Computed values

Calculations on interstitial H at the perfect screw dislocation in ZnTe [F-43m] (Burgers vector 1/2⟨110⟩, line along ⟨110⟩, lowest core structure found, one defect per 17.3 Å of line) with DFT (r2SCAN) yield a distance between H and its closest neighboring atom at the core, charge -1 of 1.65 Å, a net atomic charge of H at the dislocation core from Löwdin population analysis, charge state -1 of -0.63 e, a distance from the dislocation core center to the most stable site, q = -1 of 1.6 Å and an excess Voronoi volume of its most stable site in the clean dislocation core, for charge state -1 of 5.9 %.

Calculations on H in an interstitial site at the P core of the perfect 60° dislocation in indium(III) phosphide [F-43m, #216] (Burgers vector 1/2⟨110⟩, line along ⟨110⟩, glide plane (111), core structure: glide set, with a 5/7 ring and a single period, one defect per 16.7 Å of line) with DFT (r2SCAN) yield a distance between H and its closest neighboring atom at the core, charge +1 of 1.42 Å, a net atomic charge of H at the dislocation core from Löwdin population analysis, charge state +1 of 0.03 e, a distance from the dislocation core center to the most stable site, q = +1 of 0.9 Å and an excess Voronoi volume of its most stable site in the clean dislocation core, for charge state +1 of -4.3 %.

Calculations on H_i at the threading screw dislocation (b = c) in zinc(II) oxide [P63mc, #186] ([0001] Burgers vector, [0001] line, energetically preferred core among those found, defect–defect distance along the line 10.4 Å) with DFT (r2SCAN) yield a d_min(H–X) in bulk, X = any neighboring atom, charge state +1 of 0.960 Å and a Löwdin atomic charge on H in the bulk (q = +1) of 0.33 e.